[HSE06] Sr3NF3 (space group Pm-3m): calculated band gap = 2.26 eV
[r²SCAN+rVV10] C4H8CdO6 (space group P21/c): electron mass within layers = 0.89 m_e, electron density of states mass = 0.89 m_e, effective density of conduction states at 300 K = 2.1e+19 per cm³, distance to the next conduction band = 0.19 eV, hole mass = 3.6 m_e, hole mass within layers = 2.5 m_e